Simulation summary

According to r2SCAN, trigonal Sc2TeO6 (scandium tellurate) [P321] has an optical dielectric constant of 4.06, a lowest optical phonon frequency ω_opt(Γ) of 116 cm^-1, a maximum phonon frequency ω_max at Γ (with NAC) of 795 cm^-1, a mean wavenumber of the polar vibrational modes of 285 cm^-1 and a smallest principal static dielectric constant of 14.3.

At the r2SCAN level, monoclinic MgCd2Te3 [Cc] shows an optical dielectric constant of 6.44.